Relaxed structures from a DFT study of interstitial Cu at the As core of the 30° Shockley partial in AlAs (F-43m)

They can include metastable forms and reference structures, such as a clean host or a free molecule. Learned potentials proposed many of the starting structures, and made any amorphous part.

The defect in the dipole's cell (Al288As288Cu, net moment 1 μB), relaxed in r2SCAN:
577
Lattice="21.4726 -19.6914 0.9582 20.3661 19.6914 -0.876 0 0 16.0645" pbc="T T T"
As 12.514 9.416 -0.374
Al 14.85 10.225 -0.252
Al 28.773 10.264 -0.312
As 17.217 6.141 -0.202
As 24.189 6.139 -0.17
Al 19.54 6.954 -0.169
Al 26.497 6.963 -0.227
As 19.517 9.413 -0.184
As 26.47 9.418 -0.231
Al 21.838 10.232 -0.178
As 14.877 12.691 -0.229
Al 17.211 13.506 -0.153
Al 24.162 13.516 -0.175
As 21.948 2.859 -0.088
Al 17.279 3.683 -0.134
Al 24.254 3.684 -0.114
As 21.844 12.691 -0.144
As 17.273 15.967 -0.066
As 24.199 15.975 -0.098
Al 15.148 0.41 0.036
Al 22.073 0.404 0.035
Al 19.609 16.804 -0.038
Cu 9.531 -0.622 0.083
As 12.859 -0.428 0.109
Al 26.912 -2.867 0.231
Al 12.97 -2.886 0.267
As 29.342 -6.957 0.388
Al 10.718 -6.19 0.446
As 10.691 -3.748 0.437
As 31.687 -3.603 0.378
Al 31.669 -6.096 0.479
As 8.401 -6.986 0.595
Al 6.146 -2.871 0.722
Al 34.044 -2.856 0.816
As 6.247 -0.405 0.869
Al 3.974 0.427 0.944
As 41.26 -0.424 1.076
Al 38.973 0.415 1.129
As 34.253 -0.397 1.2
As 4.24 2.882 1.207
Al 6.604 3.674 1.275
As 6.657 6.141 1.375
Al 34.576 3.77 1.469
As 34.592 6.21 1.509
Al 9.004 6.923 1.554
Al 11.346 10.255 1.612
As 11.429 2.819 1.679
As 32.257 3.046 1.665
As 13.705 6.135 1.713
Al 29.951 7.026 1.657
As 29.939 9.468 1.677
Al 13.752 3.672 1.791
Al 27.708 3.701 1.831
As 20.707 6.135 1.847
As 27.662 6.157 1.776
Al 16.036 6.951 1.793
Al 23.022 6.954 1.837
As 16.023 9.414 1.768
As 22.994 9.409 1.826
Al 18.351 10.229 1.822
Al 25.307 10.228 1.786
As 25.3 12.681 1.821
As 18.458 2.862 1.894
As 25.416 2.863 1.9
Al 20.772 3.679 1.907
As 18.368 12.69 1.856
Al 20.694 13.513 1.874
Al 23.073 16.811 1.936
As 23.262 -0.421 2.044
As 30.12 -0.423 2.003
Al 18.593 0.408 2.043
Al 25.561 0.408 2.014
As 20.748 15.973 1.959
As 16.288 -0.412 2.078
Al 11.713 0.403 2.127
Al 32.262 0.676 2.114
As 18.76 -16.814 2.205
Al 21.079 -15.984 2.171
As 21.146 -13.524 2.249
As 21.085 -3.69 2.182
Al 16.422 -2.867 2.2
Al 23.399 -2.876 2.188
Al 16.538 -12.679 2.304
Al 23.471 -12.705 2.26
As 16.536 -10.228 2.329
As 23.494 -10.243 2.286
Al 18.851 -9.416 2.285
Al 25.823 -9.434 2.33
As 18.827 -6.961 2.266
As 25.817 -6.97 2.301
Al 14.174 -6.147 2.338
Al 21.143 -6.147 2.252
As 14.12 -3.692 2.285
As 28.105 -3.687 2.28
Al 30.433 -2.858 2.331
Al 11.888 -9.416 2.447
Al 28.144 -6.153 2.372
As 9.553 -0.573 2.398
As 30.496 -10.285 2.472
As 11.865 -6.965 2.463
As 32.839 -6.953 2.518
Al 9.554 -2.97 2.497
Al 7.241 -6.192 2.625
Al 35.184 -6.172 2.727
As 7.249 -3.751 2.698
As 35.239 -3.706 2.81
Al 37.596 -2.896 2.908
Al 7.435 0.433 2.901
As 2.857 -0.415 2.966
Al 0.563 0.418 3.027
As 37.813 -0.437 3.114
Al 35.539 0.403 3.186
As 7.784 2.856 3.3
As 35.68 2.869 3.438
Al 33.435 7.015 3.531
Al 10.168 3.584 3.615
As 10.176 6.073 3.598
As 12.512 9.412 3.645
Al 31.106 3.85 3.679
As 31.103 6.272 3.664
Al 12.506 6.932 3.698
Al 28.778 10.253 3.705
As 14.95 2.852 3.834
As 28.866 2.88 3.837
As 17.213 6.135 3.816
As 24.19 6.14 3.844
Al 19.537 6.951 3.849
Al 26.496 6.969 3.789
As 19.516 9.41 3.832
As 26.47 9.421 3.785
Al 14.846 10.228 3.765
Al 21.837 10.229 3.839
As 14.869 12.698 3.791
Al 24.163 13.513 3.846
As 21.947 2.859 3.924
Al 17.275 3.676 3.885
Al 24.249 3.684 3.901
As 21.845 12.689 3.874
Al 17.205 13.507 3.866
As 24.206 15.974 3.926
As 19.792 -0.418 4.046
Al 22.089 0.404 4.036
Al 28.96 0.416 4
As 17.26 15.97 3.959
Al 19.596 16.804 3.978
As 26.684 -0.426 4.057
Al 15.125 0.402 4.091
As 22.222 -16.811 4.173
Al 17.622 -15.983 4.228
Al 24.558 -15.986 4.181
As 17.605 -3.693 4.202
As 24.58 -3.698 4.218
Al 19.911 -2.872 4.176
As 12.823 -0.428 4.2
As 17.674 -13.523 4.298
As 24.628 -13.524 4.269
Al 19.992 -12.701 4.263
Al 26.965 -12.716 4.334
As 20.006 -10.242 4.29
Al 15.376 -9.419 4.344
Al 22.327 -9.426 4.29
As 15.352 -6.969 4.328
As 22.311 -6.967 4.268
Al 24.635 -6.158 4.295
Al 17.661 -6.148 4.272
Al 12.964 -2.883 4.305
Al 26.899 -2.876 4.256
As 13.065 -10.237 4.424
As 26.995 -10.248 4.352
As 29.341 -6.956 4.405
As 31.698 -3.613 4.399
Al 29.331 -9.437 4.456
Al 10.709 -6.173 4.503
Al 31.672 -6.106 4.497
As 10.675 -3.718 4.536
As 8.4 -6.993 4.616
Al 6.16 -2.892 4.745
Al 34.067 -2.88 4.815
As 6.331 -0.426 4.918
Al 4.033 0.42 4.987
As 41.213 -0.422 5.091
Al 32.227 0.677 5.082
As 34.366 -0.437 5.185
Al 38.921 0.417 5.16
As 4.247 2.879 5.23
Al 6.599 3.687 5.3
As 6.655 6.15 5.396
Al 34.582 3.765 5.464
As 34.592 6.205 5.518
As 32.271 3.026 5.645
Al 9.002 6.929 5.571
Al 11.345 10.256 5.63
As 11.391 2.776 5.705
As 13.693 6.113 5.731
Al 29.944 7.025 5.695
As 29.938 9.463 5.7
Al 13.735 3.642 5.809
Al 27.695 3.704 5.836
As 27.654 6.157 5.791
Al 16.027 6.939 5.808
As 16.017 9.404 5.782
As 22.993 9.407 5.843
Al 18.347 10.222 5.837
Al 25.307 10.222 5.806
As 25.297 12.674 5.842
As 18.47 2.863 5.908
As 25.405 2.862 5.915
Al 20.782 3.68 5.924
As 20.711 6.136 5.862
Al 23.026 6.952 5.853
As 18.364 12.684 5.87
Al 20.689 13.508 5.889
Al 23.059 16.809 5.949
As 30.227 -0.386 5.99
Al 18.646 0.41 6.045
Al 25.524 0.407 6.047
As 20.738 15.969 5.97
As 16.362 -0.425 6.064
As 23.236 -0.426 6.066
As 18.746 -16.814 6.226
Al 21.07 -15.984 6.19
As 21.081 -3.694 6.198
Al 16.451 -2.88 6.209
Al 23.394 -2.879 6.206
Al 11.658 0.367 6.249
As 21.14 -13.523 6.266
Al 16.537 -12.683 6.319
Al 23.466 -12.702 6.277
As 16.535 -10.232 6.344
As 23.493 -10.241 6.302
Al 18.849 -9.419 6.301
As 18.825 -6.964 6.282
As 25.819 -6.966 6.319
Al 14.195 -6.174 6.347
Al 21.14 -6.15 6.268
As 14.159 -3.722 6.281
As 28.117 -3.675 6.296
Al 30.447 -2.832 6.34
Al 25.823 -9.431 6.351
As 11.901 -7.033 6.449
Al 28.148 -6.145 6.39
As 30.495 -10.281 6.489
Al 11.903 -9.467 6.45
As 32.836 -6.953 6.539
Al 7.241 -6.21 6.648
Al 9.547 -3.018 6.634
Al 35.176 -6.159 6.75
As 7.234 -3.767 6.737
As 35.218 -3.689 6.848
Al 37.573 -2.881 6.929
As 2.829 -0.416 6.956
Al 0.544 0.422 7.018
Al 7.355 0.428 7.012
As 37.723 -0.416 7.146
As 9.541 -0.613 7.273
Al 35.43 0.452 7.276
As 7.774 2.854 7.322
As 35.651 2.902 7.467
Al 10.166 3.594 7.642
As 10.172 6.079 7.614
Al 33.433 6.992 7.553
Al 31.101 3.767 7.687
As 31.112 6.211 7.67
Al 12.505 6.933 7.714
As 12.511 9.412 7.66
Al 28.772 10.243 7.725
As 14.97 2.854 7.844
As 28.842 2.888 7.842
As 17.219 6.14 7.83
Al 26.496 6.957 7.812
As 19.515 9.411 7.849
As 26.468 9.409 7.804
Al 14.846 10.227 7.779
As 14.87 12.694 7.801
As 21.951 2.858 7.945
Al 17.288 3.684 7.896
Al 24.255 3.682 7.924
As 24.188 6.136 7.863
Al 19.542 6.953 7.864
Al 21.835 10.227 7.856
As 21.836 12.685 7.891
Al 17.204 13.508 7.878
Al 24.153 13.505 7.863
As 24.173 15.962 7.942
As 26.715 -0.417 8.048
Al 29.001 0.444 7.962
As 17.26 15.969 7.963
Al 19.593 16.805 7.99
As 12.999 -0.469 8.137
As 19.793 -0.418 8.076
Al 15.245 0.41 8.063
Al 22.088 0.403 8.067
As 22.218 -16.809 8.187
Al 17.604 -15.98 8.25
Al 24.553 -15.983 8.2
As 17.612 -3.697 8.224
As 24.581 -3.694 8.233
Al 19.915 -2.873 8.197
As 17.667 -13.52 8.317
As 24.625 -13.522 8.284
Al 19.986 -12.7 8.281
As 20.004 -10.241 8.307
Al 22.325 -9.425 8.307
As 22.31 -6.965 8.284
Al 17.663 -6.153 8.292
Al 24.634 -6.154 8.312
Al 13.024 -2.932 8.303
Al 26.901 -2.868 8.269
Al 26.964 -12.721 8.359
As 13.064 -10.257 8.448
As 26.994 -10.252 8.372
Al 15.373 -9.43 8.364
As 15.356 -6.978 8.351
As 29.339 -6.957 8.423
As 31.688 -3.606 8.417
Al 29.329 -9.437 8.474
Al 10.753 -6.313 8.491
Al 31.667 -6.096 8.514
As 10.786 -3.904 8.5
As 8.406 -7.01 8.633
Al 6.113 -2.895 8.765
Al 34.042 -2.822 8.856
As 6.151 -0.427 8.944
Al 3.907 0.44 9.011
As 41.22 -0.421 9.09
Al 38.932 0.417 9.148
As 34.194 -0.373 9.238
As 4.231 2.886 9.251
Al 6.603 3.666 9.333
As 6.654 6.135 9.42
Al 34.54 3.758 9.512
As 34.586 6.201 9.549
Al 9 6.925 9.592
Al 11.344 10.257 9.645
As 11.445 2.809 9.7
As 32.234 3.021 9.673
As 13.708 6.134 9.743
Al 29.953 7.009 9.697
As 29.943 9.449 9.711
As 9.602 -0.627 9.829
Al 13.767 3.671 9.818
As 27.663 6.146 9.811
Al 16.038 6.953 9.824
As 16.021 9.415 9.798
Al 25.311 10.227 9.821
As 18.47 2.864 9.925
As 25.419 2.859 9.937
Al 20.782 3.681 9.941
Al 27.716 3.689 9.878
As 20.713 6.138 9.879
Al 23.027 6.954 9.872
As 22.997 9.41 9.859
Al 18.349 10.229 9.854
As 18.36 12.69 9.887
As 25.305 12.681 9.853
Al 20.684 13.51 9.906
As 30.077 -0.433 9.975
As 20.725 15.97 9.989
Al 23.044 16.807 9.97
As 16.36 -0.421 10.101
As 23.26 -0.422 10.085
Al 11.805 0.388 10.074
Al 18.645 0.412 10.077
Al 25.559 0.404 10.057
As 18.743 -16.814 10.237
Al 21.063 -15.982 10.204
As 21.084 -3.691 10.219
Al 16.459 -2.877 10.23
Al 23.398 -2.877 10.224
As 21.137 -13.522 10.281
Al 16.53 -12.685 10.341
Al 23.463 -12.704 10.294
As 23.488 -10.243 10.319
Al 18.847 -9.419 10.32
As 18.827 -6.963 10.303
As 25.81 -6.973 10.336
Al 21.141 -6.148 10.287
As 14.171 -3.724 10.315
As 28.094 -3.694 10.314
Al 32.207 0.67 10.336
As 16.533 -10.233 10.366
Al 25.818 -9.435 10.368
Al 14.198 -6.178 10.368
Al 28.137 -6.155 10.407
Al 9.589 -3.035 10.444
Al 30.414 -2.84 10.351
As 30.494 -10.284 10.505
Al 11.908 -9.479 10.482
As 11.91 -7.049 10.494
As 32.837 -6.951 10.551
Al 7.25 -6.193 10.658
As 7.262 -3.745 10.727
Al 35.18 -6.163 10.759
As 35.234 -3.699 10.843
Al 37.588 -2.887 10.94
Al 7.494 0.372 10.87
As 2.775 -0.42 10.993
As 37.8 -0.431 11.144
Al 0.502 0.425 11.051
Al 35.507 0.378 11.233
As 7.827 2.802 11.324
As 35.659 2.857 11.474
As 10.183 6.07 11.625
Al 33.434 7.008 11.578
Al 10.2 3.58 11.651
Al 31.14 3.831 11.718
As 31.105 6.261 11.702
Al 12.511 6.936 11.728
As 12.513 9.415 11.676
Al 28.781 10.247 11.736
As 17.219 6.141 11.845
Al 26.502 6.964 11.824
As 26.473 9.417 11.818
Al 14.847 10.231 11.796
As 14.867 12.699 11.82
As 14.965 2.861 11.861
As 28.89 2.861 11.871
Al 17.286 3.683 11.913
Al 24.256 3.681 11.938
As 24.194 6.138 11.879
Al 19.542 6.954 11.88
As 19.517 9.413 11.863
Al 21.838 10.231 11.87
As 21.844 12.69 11.903
Al 17.202 13.51 11.899
Al 24.161 13.515 11.874
As 24.199 15.973 11.945
Al 28.992 0.386 12.023
As 21.952 2.86 11.961
As 17.254 15.971 11.99
Al 19.587 16.805 12.014
As 12.887 -0.44 12.135
As 19.799 -0.415 12.101
As 26.695 -0.423 12.096
Al 15.167 0.409 12.071
Al 22.098 0.405 12.084
As 22.207 -16.808 12.203
Al 24.545 -15.98 12.22
As 17.611 -3.691 12.25
Al 19.916 -2.87 12.217
Al 17.595 -15.988 12.262
As 17.668 -13.526 12.333
As 24.622 -13.519 12.302
Al 19.984 -12.702 12.298
As 20.002 -10.242 12.326
Al 22.323 -9.426 12.324
As 22.308 -6.966 12.304
Al 24.631 -6.156 12.33
Al 17.664 -6.146 12.312
As 24.577 -3.698 12.254
Al 12.989 -2.899 12.302
Al 26.896 -2.872 12.289
Al 26.963 -12.72 12.375
As 26.996 -10.25 12.386
Al 15.377 -9.42 12.386
As 15.357 -6.969 12.377
As 29.344 -6.954 12.437
As 31.702 -3.593 12.422
As 13.07 -10.245 12.482
Al 29.331 -9.435 12.49
Al 10.731 -6.219 12.486
Al 31.671 -6.087 12.525
As 10.72 -3.78 12.472
As 8.409 -6.998 12.644
Al 6.146 -2.874 12.768
Al 34.079 -2.858 12.857
As 6.263 -0.408 12.888
Al 32.279 0.67 12.933
Al 3.982 0.425 12.977
As 41.201 -0.422 13.132
Al 38.913 0.415 13.192
As 34.414 -0.445 13.277
As 4.247 2.877 13.254
Al 6.62 3.646 13.326
As 6.663 6.122 13.421
Al 34.569 3.766 13.504
As 34.597 6.209 13.563
Al 9.006 6.92 13.601
As 11.44 2.812 13.727
As 32.284 2.999 13.695
Al 29.952 7.024 13.728
As 29.941 9.465 13.737
Al 11.344 10.258 13.66
As 9.495 -0.573 13.826
Al 13.758 3.671 13.838
As 13.708 6.135 13.76
As 27.663 6.152 13.826
Al 16.038 6.953 13.839
As 16.024 9.414 13.813
Al 25.31 10.23 13.835
As 18.465 2.865 13.942
Al 27.716 3.694 13.861
As 20.712 6.137 13.895
Al 23.027 6.955 13.885
As 22.996 9.411 13.874
Al 18.352 10.228 13.869
As 18.368 12.689 13.901
As 25.304 12.683 13.867
Al 20.692 13.512 13.92
As 30.286 -0.363 14.023
As 25.419 2.861 13.952
Al 20.779 3.68 13.957
As 20.744 15.971 14
Al 23.067 16.811 13.976
As 16.317 -0.413 14.106
As 23.25 -0.421 14.114
Al 11.694 0.377 14.119
Al 18.615 0.411 14.086
Al 25.547 0.406 14.088
Al 21.061 -15.982 14.222
As 21.082 -3.69 14.24
Al 16.434 -2.869 14.244
Al 23.396 -2.876 14.243
As 18.739 -16.814 14.254
As 21.138 -13.522 14.298
Al 23.464 -12.7 14.31
As 23.493 -10.239 14.334
Al 18.849 -9.414 14.338
As 18.825 -6.959 14.323
Al 21.14 -6.146 14.305
As 14.137 -3.698 14.323
As 28.124 -3.672 14.324
Al 16.537 -12.678 14.356
As 16.536 -10.226 14.386
Al 25.823 -9.428 14.382
As 25.822 -6.963 14.35
Al 14.183 -6.153 14.383
Al 28.151 -6.14 14.419
Al 30.447 -2.8 14.357
As 30.496 -10.287 14.519
Al 11.896 -9.437 14.494
As 11.883 -6.994 14.495
Al 9.547 -2.931 14.476
As 32.835 -6.949 14.567
Al 7.246 -6.185 14.669
As 7.253 -3.742 14.744
Al 35.179 -6.167 14.784
As 35.227 -3.702 14.88
Al 7.489 0.397 14.938
Al 37.58 -2.883 14.967
As 2.836 -0.415 14.98
Al 0.552 0.422 15.052
As 37.768 -0.422 15.203
Al 35.486 0.448 15.295
As 7.804 2.833 15.35
As 35.668 2.9 15.497
As 10.181 6.076 15.643
Al 33.432 7.015 15.585
Al 10.182 3.588 15.662
Al 31.122 3.766 15.7
As 31.119 6.213 15.712
Al 12.51 6.937 15.744
As 14.959 2.862 15.88
As 28.86 2.891 15.882
Al 29.053 0.448 15.98
As 19.769 -0.414 16.115
As 26.757 -0.412 16.094
As 22.221 -16.809 16.212
Al 24.558 -15.984 16.224
Al 19.901 -2.869 16.232
Al 17.615 -15.979 16.283
As 17.675 -13.519 16.35
As 24.629 -13.523 16.312
Al 19.992 -12.699 16.315
As 20.009 -10.239 16.34
Al 22.329 -9.423 16.34
As 22.316 -6.963 16.318
Al 24.639 -6.151 16.343
Al 17.653 -6.142 16.327
As 17.592 -3.686 16.263
As 24.59 -3.69 16.266
Al 26.969 -12.725 16.378
As 26.997 -10.254 16.397
Al 15.368 -9.413 16.399
As 15.341 -6.959 16.39
As 13.055 -10.228 16.492
Al 29.331 -9.439 16.503
